First-principles data

With DFT-PBEsol, we obtain for monoclinic Nb6Cr in C2/m (-1% [100] uniaxial strain) a calculated VBM–CBM gap of 0.00 eV.
With optPBE-vdW, we obtain for tetragonal La2Pd2PSbO2 in P4mm a calculated VBM–CBM gap of 0.00 eV.
With r2SCAN+D3(BJ), we obtain for tetragonal GaAlN2 in P4/nmm a calculated VBM–CBM gap of 2.61 eV.
Calculations on CH5NO2 in Pc (at 1 GPa) with DD-RSH-CAM yield a calculated VBM–CBM gap of 9.70 eV.
With DFT-HSE06, we obtain for hexagonal GdCuO2 in P63/mmc a calculated VBM–CBM gap of 3.82 eV.
With M06-2X, we obtain for orthorhombic CO2 in Pnma (pressure: 3 GPa) a calculated VBM–CBM gap of 11.25 eV.
Calculations on rhombohedral Be3MgS2Se2 in R3m with DFT-r2SCAN yield a calculated VBM–CBM gap of 2.44 eV.
Calculations on orthorhombic Sr2Ru4Ge2AsP in Amm2 (+2% (100) biaxial strain) with HSEsol+SOC yield a calculated VBM–CBM gap of 0.00 eV.
Calculations on monoclinic BAl6Sb3As4 in C2/m with DFT-HSE06 yield a calculated VBM–CBM gap of 0.00 eV.
With DFT (LDA), we obtain for cubic V6GeSi in Pm-3 a calculated VBM–CBM gap of 0.00 eV.
Calculations on NbCuCo4 in F-43m with r2SCAN+rVV10 yield a calculated VBM–CBM gap of 0.00 eV.
With DFT-PBEsol, we obtain for orthorhombic Zr2TaNbGe2 in Immm a calculated VBM–CBM gap of 0.00 eV.